According to RPBE//r²SCAN+rVV10, the etch step (*O)2(*S)SiF + H(g) → (*O)2SiHF + *S• (H• breaking the Si-S back bond, from the Si side; S in place of one of the site's O neighbours) on low-cristobalite SiO2(101) carrying 4.9 single silanol (≡Si–OH) sites per nm² (1.63 nm² surface cell) (remark: r2SCAN+rVV10 missed its lab check on barriers; a lower path may exist; semilocal DFT tends to lower or remove radicals' barriers) has an activation energy from the adsorbed state of 0.40 eV, an E(TS) − E(separated reactants) of 0.48 eV, a backward activation energy Ea,b of 0.05 eV and an effective barrier (largest energy rise from an earlier to a later state along the pathway) of 0.48 eV.